First-principles data

| formula | symmetry | theory | d_avg (F site to first-shell neighbours) [angstrom] |
|---|---|---|---|
| ZrPtP2F2 | Pm | PBE+D3(BJ) | 2.065 |
| CrCsF3 | C2/m | DFT (PBEsol) | 2.052 |